Calculated properties

B2GP-PLYP-D3(BJ)//ωB97X-D3(BJ) predicts that the gas-phase dissociative ionization e⁻ + ZnMe2(SMe2) → ZnMe(SMe2)⁺ + CH3 + 2 e⁻ (remark: not checked against measurements) has a thermochemical threshold energy at 0 K of 8.02 eV.
harmonic transition-state theory on optB88-vdW//rev-vdW-DF2 gives H atom transfer from adsorbed SiH2 to the Si-terminated NiSi2(111) surface, leaving SiH* (remark: the same calculation in rev-vdW-DF2 missed its lab check on barriers) a log10 of the forward rate constant in s⁻¹ (200 °C) of 9.2, a log10 of the forward rate constant in s⁻¹ (300 °C) of 9.9, a log10 of the forward rate constant in s⁻¹ (400 °C) of 10.3 and a log10 of the backward rate constant in s⁻¹ (300 °C, per site at unit coverages) of 8.6.
ωB97M-V//r2SCAN+rVV10 gives the reaction La(OiPr)2* + Cl* → La vacancy + LaCl(OiPr)2(g) at a top La atom (originally bonded to 8 Cl) on (10-10) surface of LaCl3 (1.96 nm² cell) (remark: not checked against measurements) a desorption energy of the etch product of 5.76 eV.
r2SCAN+rVV10 predicts that o-HfO2 (Pca2₁, polar) with 4.69% of O sites vacant and uncompensated (stress-free, Hf32O61 cell) has a mean Bader charge of Hf of 2.61 e and a mean Bader charge of O of -1.37 e.
r2SCAN-D4//ωB97X-D3(BJ) gives ion-pair production in the gas phase (e + CoH2F → CoHF⁺ + H⁻ + e) (remark: not checked against measurements; a ground state's spin is unsure; a species has a lower, rearranged form) a thermochemical threshold energy at 0 K of 10.57 eV.
HSE06 hybrid DFT gives Pt on Si's site in diamond cubic Si in Fd-3m (in its lowest form at each charge) (remark: the spin is unsure; a charge isn't stable at this strain) a transition level above the valence band top at -2% biaxial strain in the (001) plane in the most favourable orientation (0/-1) of 0.931 eV.
transition-state theory on HSE06-D3(BJ)//r2SCAN+rVV10 predicts that (cyclopentadienyl)trimethoxohafnium adsorbed on methyl-terminated amorphous SiO2 with residual OH (2.8 Si-CH3 and 1.4 OH per nm²), a model of SiOCH (1.45 nm² cell, gas at 10 Pa) (remark: not checked against measurements; one patch of a glass that a learned potential made; the slab may have a lower form) has a log10 of the equilibrium fractional coverage by the intact molecule, ignoring reactions (250 °C) of -8.0.
rev-vdW-DF2//r2SCAN+rVV10 gives the reaction HfI4 → HfI3* + I* at a full inhibitor layer of butylphosphonic acid (bound by BuPO3H2 → PC4H10O3* + ½ H2; 5.4 per nm²), less one molecule per cell, on W (110), bare (1.48 nm² cell) (remark: not checked against measurements; the inhibitors move aside, over an unknown barrier; the reference layer relaxed to a lower form) a reaction energy (from the separated reactants to the adsorbed products) of 0.72 eV.
LAK on r2SCAN geometries gives a Ga atom (bonded to 5 O; 3.43 Å from the defect) at an O vacancy (charge 0; the missing O was bonded to 3 In; nearest metals In at 1.9 Å, In at 2.0 Å, In at 2.1 Å, Zn at 2.9 Å and Ga at 3.4 Å) in a-InGaZnO4 (cooling rate 3 K/ps) (remark: such values missed their lab check; a learned potential made the glass) a quadrupole coupling C_Q of ⁷¹Ga of -21.2 MHz.
rev-vdW-DF2 gives the splitting of SiCl3OCH(CH3)2* into CH3CH(CH3)O* and SiCl3* on the C54-TiSi2(111) surface with silicon as the outermost layer (remark: not checked against measurements) a reaction energy (each species adsorbed separately) of -0.43 eV.
r2SCAN+rVV10 gives the etch step Cl2(g) → Cl (on 1 Ge) + Cl (on 1 Si) (Cl2 breaking its Cl-Cl bond) on bare Si0.5Ge0.5(100), with buckled dimers (p(2×2)) (1.22 nm² cell) (remark: not checked against measurements; one random arrangement of the alloy) a reaction energy (from the separated reactants to the product) of -4.78 eV.
HSE06 on r2SCAN geometries predicts that a Ga atom (bonded to 4 O at 1.80 to 1.89 Å) (the lower in coupling of 2 such) in a-In-Ga-O (cation ratio In:Ga = 2:1) (defect-free, quenched sample 1) (remark: such values missed their lab check; a learned potential made the glass; the sign means little, as η is near 1) has a quadrupole coupling C_Q of ⁷¹Ga of 18.6 MHz.
PW6B95-D3(BJ)//ωB97X-D3(BJ) predicts that the reactant complex of the gas-phase protolysis Ga(CH3)3 + HCOOH → Ga(HCOO)(CH3)2 + CH4 (singlet) (remark: not checked against measurements) has an enthalpy at 298 K relative to the separated reactants of -43.8 kJ/mol.
rev-vdW-DF2 predicts that SiN(CH3)2 on Si-terminated MnP-type RhSi(011), axes b < a < c has a shortest bond from adsorbate N to surface Si of 1.89 Å, a shortest bond from adsorbate Si to surface Rh of 2.36 Å, a shortest bond from adsorbate Si to surface Si of 2.88 Å, a longest C-N bond length within the adsorbate of 1.49 Å and a N-Si bond length within the adsorbate of 2.03 Å.
HSE06 hybrid DFT predicts that Ni_{Si} in 3C-SiC in F-43m (in its lowest form at each charge) (remark: not checked against measurements) has a change in formation energy at a hydrostatic volume change of -1.5% (charge 0) of 39 meV, a change in formation energy at a hydrostatic volume change of +1.5% (charge 0) of -40 meV, a change in formation energy at -2% biaxial strain in the (001) plane in the most favourable orientation (charge 0) of -46 meV, a change in formation energy at +2% biaxial strain in the (001) plane in the most favourable orientation (charge 0) of -222 meV and a change in formation energy at +1% strain under uniaxial stress along [110] in the most favourable orientation (charge 0) of -50 meV.
LAK on r2SCAN geometries gives a Zn atom (bonded to 3 O; to 4 O without the defect; 1.95 Å from the defect) at an O vacancy (charge 0; the missing O was bonded to 4 Zn; nearest metals Zn at 1.5 Å, Zn at 1.8 Å, Zn at 2.0 Å, Zn at 2.4 Å and Zn at 3.2 Å) in a-In-Zn-O (cation ratio In:Zn = 1:5) (remark: such values missed their lab check; a learned potential made the glass; the sign means little, as η is near 1) a quadrupole coupling C_Q of ⁶⁷Zn of -17.1 MHz.